PET-MAD, by classical dynamics run on Ba₂NaH₅ (space group No. 66), element: H, temperature: 600, vacancies: 2 (remark: the mean slope of a curved Arrhenius plot) finished: E_a for H diffusion (2% H-site vacancies, uMLIP-MD) = 0.29 eV